## a-InGaZnO (In:Ga:Zn = 10:1:1), O atom (bonded to 2 In, 1 Ga and 1 Zn; 2.55 Å from the defect) at interstitial H (charge -1; as H on metal; nearest metals Zn at 1.9 Å, Ga at 2.0 Å, In at 2.1 Å, In at 3.1 Å and In at 3.1 Å)
HSE06 on r²SCAN geometries results
remark: such values missed their lab check; a learned potential made the glass; usually not the lowest form at this charge
oxygen-17 quadrupolar coupling C_Q: 3.72 MHz

## amorphous In-Ga-Zn oxide (In:Ga:Zn = 1:2:1), In atom (bonded to 5 O; to 6 O without the defect; 3.41 Å from the defect) at an O vacancy holding one H (charge -1; as H on metal; the missing O was bonded to 1 In and 2 Ga; nearest metals Ga at 1.7 Å, Ga at 2.1 Å, Ga at 2.5 Å, In at 3.2 Å and In at 3.4 Å)
HSE06 on r²SCAN geometries results
remark: such values missed their lab check, which had only other elements; a learned potential made the glass; metals trap two of the electrons, and in HSE06 such forms are almost never as stable as charge +1; includes a lasting rearrangement of the glass
quadrupole coupling constant C_Q of ¹¹⁵In: 270 MHz

## amorphous gallium zinc oxide with an atomic Ga:Zn ratio of 5:1, Ga atom (neighbours O at 1.84, 1.84 and 1.94 Å; H at 1.54 Å; nearest metal Ga at 2.96 Å; 1.54 Å from the defect) at an O vacancy holding one H (charge -1; as H on metal; the missing O was bonded to 3 Ga; nearest metals Ga at 1.8 Å, Ga at 1.8 Å, Ga at 1.9 Å, Zn at 3.6 Å and Ga at 3.6 Å)
r²SCAN ΔSCF results
remark: not checked against measurements; a learned potential made the glass; metals trap two of the electrons; without the cell's charged background, about 0.2 eV higher per unit of positive charge
Ga 2p BE shift vs. mean Ga BE of the defect-free film: -0.39 eV

## 4H-SiC(0001), with one OH on each top Si atom, ordered monolayer of the silanetriol C10H7F17O3Si (O-H* + R-Si(OH)3 → O-Si(OH)2R* + H2O, R = 1H,1H,2H,2H-perfluorodecyl), 3.49 molecules per nm², 2 per cell
rev-vdW-DF2 results
remark: not checked against measurements; on the hexagonally stacked one of this polytype's two terraces; the silanes aren't cross-linked
SAM formation energy per molecule vs the unfunctionalized surface and gas-phase precursor (negative if exothermic): -1.10 eV
area-normalized reaction energy with respect to the uncoated substrate and the vapor (negative values favorable): -3.9 eV/nm²

## GaAs (110) (bare starting surface, added chlorine coverage 3.0 nm⁻²), recoil ejection of GaCl from the surface, 5.882 eV recoil along the outward surface normal applied to GaCl as a unit, bridging ligands included, 3 Ga-As and 1 Cl-Ga surface bonds, Ga 1.91 Å beneath the topmost atom, 1.35 nm² supercell, T = 0 K, single MD trajectory
r²SCAN molecular dynamics results
GaCl restoring force (t = 16.54 fs): 3.21 eV/Å
GaCl restoring force (t = 35.43 fs): 2.91 eV/Å
GaCl restoring force (t = 59.98 fs): 1.91 eV/Å
GaCl restoring force (t = 88.41 fs): 1.30 eV/Å
GaCl restoring force (t = 125.55 fs): 0.81 eV/Å
GaCl restoring force (t = 172.67 fs): 0.38 eV/Å

## MFM capacitor at 0 V (ferroelectric: Pca21 Hf0.5Zr0.5O2 (111), both electrodes: Pt (111)), 6 cation planes thick, ordered alloy, fcc Pt strained to fit the film, abrupt single-domain model, polarization counted from cubic fluorite, with 1/2 O added for each outermost cation at its top interface, polarized away from the top interface
TASK on r²SCAN+rVV10 geometries results
remark: not checked against measurements; an electrode reconstructed
out-of-plane electric field E_film (negative if opposed to the polarization P): -6.0 MV/cm

## amorphous gallium zinc oxide with an atomic Ga:Zn ratio of 1:1, Zn atom (neighbours O at 1.91, 1.94, 1.98 and 2.14 Å; nearest metal Ga at 2.76 Å; 2.2 Å from the defect) at interstitial H (charge +1; as a hydroxyl; nearest metals Zn at 2.2 Å, Zn at 2.5 Å, Ga at 2.7 Å, Zn at 2.7 Å and Ga at 2.8 Å)
HSE06 ΔSCF on r²SCAN geometries results
remark: not checked against measurements; a learned potential made the glass; includes a lasting rearrangement of the glass; without the cell's charged background, about 0.2 eV higher per unit of positive charge
Zn 2p BE shift vs. mean Zn BE of the defect-free film: 0.25 eV

## exchange reaction GaH2(C2H5)(g) + BH3(g) → GaH3(g) + BH2CH2CH3(g)
PW6B95-D3(BJ)//ωB97X-D3(BJ) results
remark: not checked against measurements
enthalpy change from reactants to products at 298 K: -29.9 kJ mol⁻¹

## cubic Y2O3, Ge–N defect pair (Ge_Y–N_O), charge 0, on the Y site with 6 O at 2.25 to 2.33 Å, atom: N with 1 Ge at 1.83 Å and 3 Y at 2.39 to 2.45 Å, part of the defect
PBEsol ΔSCF on r²SCAN geometries results
remark: such values missed their lab check
N 1s core-level binding energy shift relative to substitutional N on the O site in charge state -1: 1.43 eV

## clean monoclinic HfO2(001) slab, As atom (bonded to 3 H, and to Hf of the surface) of intact adsorbed AsH3, θ = 0.95 nm⁻²
r²SCAN on r²SCAN+rVV10 geometries results
remark: the surface is metastable, as it has a lower form
Bader charge on As in the ground state: 0.68 e
Q_Bader of As (final state, incl. core-hole charge): 0.50 e
number of electrons gained by the adsorbate on core-hole formation from Bader analysis, which overestimates the charge transfer: 0.23

## a shorted capacitor of polar (Pca21) ZrO2 (001) between Ti-ended TiN(111) electrodes, 8 cation planes thick, rock-salt TiN strained to fit the film, abrupt single-domain model, polarization counted from cubic fluorite, polarized from bottom to top, with one O moved from the film's outermost layer into the electrode at the top interface, one per 80 Å², neutral cell
PBEsol on r²SCAN+rVV10 geometries results
remark: the same calculation in r2SCAN+rVV10 missed its lab check; an electrode reconstructed; the defect may be spread over several sites
reaction energy for oxygen transfer from the film into the electrode: -0.40 eV

## W vacancy at the Si-terminated WSi2(112) surface (C11b structure), lowest-energy surface reconstruction found within the (1×1) cell
RPBE + transition-state theory with r²SCAN vibrations results
remark: the same calculation in r2SCAN missed its lab check on pure metals' adatoms; its lowest form is Si vacancy plus W vacancy plus Si adatom; a lower path may exist; may depend on the cell's size; this form of the face wouldn't be stable in equilibrium; may not be converged with the cell's size; an unusually large prefactor, for which the harmonic approximation is untested
log10 of the surface mass-transport diffusivity δD (cm³/s) at 100 °C across [11-1], stoichiometric crystal: -74.4
log10 of the surface mass-transport diffusivity δD (cm³/s) at 300 °C across [11-1], stoichiometric crystal: -50.5
log10 of the surface mass-transport diffusivity δD (cm³/s) at 400 °C across [11-1], stoichiometric crystal: -43.9